formula; symmetry; theory; result
Ba2AuN2; C2/c; HSE; sizes of the largest moments within atomic spheres (N) 0.23 μB
Sc2Ir5Sb; Pbam; r²SCAN; "reflectance (450 nm) 59 %; reflectance (550 nm) 59 %; reflectance (633 nm) 57 %; reflectance (650 nm) 56 %"
orthorhombic Al2W3O12; -; r²SCAN; bulk modulus 54 GPa
Ta4MnSi; P4/mcc; r²SCAN; sizes of spin moments (with spin-orbit coupling, Mn) 2.01 μB
Sc3Al2B2; Cmmm; r²SCAN; "field gradient Vzz (Al) 0.41 ×10²¹ V/m²; field gradient's asymmetry (Al) 0.49; quadrupole coupling size (Al) 1.46 MHz; highest NQR line (Al) 0.419 MHz; field gradient Vzz (B) 0.59 ×10²¹ V/m²; field gradient's asymmetry (B) 0.19"
C4H8CuN4O8; C2/c; r²SCAN+rVV10; "mean Bader charge (Cu) 1.25 e; mean Bader charge (C) 0.57 e; mean Bader charge (O) -0.74 e; mean Bader charge (N) -0.21 e; mean Bader charge (H) 0.41 e"
TlBS2; R-3c; r²SCAN+rVV10; "nearest neighbours (B–S) 1.78 Å; nearest neighbours (Tl–S) 3.12 Å"
CdIn2NpCl8; P2/m; r²SCAN+rVV10 shifted to the HSE06 gap; "theoretical onset above band gap 0.03 eV; onset of direct absorption at 10 per μm 2.01 eV; direct absorption at 589 nm 9.1 per μm; efficiency of an ideal solar cell 0.5 μm thick by direct absorption 25.5 %"
(NO)(BrF4); I4cm; r²SCAN+rVV10; "electron mass (in the ab plane) 2.8 m_e; electron mass (along c) 6.3 m_e"
Ba8As4OF2; I4/mmm; r²SCAN+rVV10; volume 31 Å³ per atom
ZnFe3(P2O7)2; P2_1/c; r²SCAN+U; "bulk over shear modulus 2.65; longitudinal sound speed 6.36 km/s; transverse sound speed 3.19 km/s; mean sound speed 3.57 km/s; Debye temperature 481 K; minimum lattice thermal conductivity 1.4 W/(m K)"
Fr2TlAgI6; Fm-3m; r²SCAN+rVV10; states at the Fermi level 0.28 per eV per atom
Ba6PtAs2N; P2_1/c; r²SCAN+rVV10; volume 34 Å³ per atom
RbBaPaSe4; I4mm; HSE; theoretical band gap 1.6 eV
Ba2TiMoO6; I4/mmm; r²SCAN+U; largest spin moment within a sphere 1.05 μB
CsVO3; Pbcm; r²SCAN; "bulk over shear modulus 1.86; longitudinal sound speed 3.26 km/s; transverse sound speed 1.82 km/s; mean sound speed 2.03 km/s; Debye temperature 225 K; minimum lattice thermal conductivity 0.53 W/(m K)"
NiPd5Au2; Pbam; r²SCAN; "nearest neighbours (Ni–Pd) 2.71 Å; nearest neighbours (Pd–Au) 2.73 Å"
Cs3Sm2AcTe6; C2/m; r²SCAN+rVV10; volume 42 Å³ per atom
Y2Ir3AuGa4; P-4m2; r²SCAN; "reflectance (450 nm) 56 %; reflectance (550 nm) 50 %; reflectance (633 nm) 55 %; reflectance (650 nm) 57 %"
AlHI; P-1; r²SCAN+rVV10; mean electron effective mass 0.59 electron masses
Na2HgGeBr6; R3; r²SCAN+rVV10 shifted to the HSE06 gap; "onset of direct absorption at 1 per μm 3.07 eV; theoretical onset above band gap 0.09 eV; onset of direct absorption at 10 per μm 3.22 eV; direct absorption at 589 nm 0.00 per μm; efficiency of an ideal solar cell 0.5 μm thick by direct absorption 2.3 %"
BaPd3Sn2; P6mm; r²SCAN; bulk modulus 85 GPa
Mn2WGe; I4/mmm; r²SCAN; "nearest neighbours (Mn–Mn) 2.64 Å; nearest neighbours (W–Ge) 2.64 Å"
V2CrPtN; P4/mmm; r²SCAN; states at the Fermi level 0.69 per eV per atom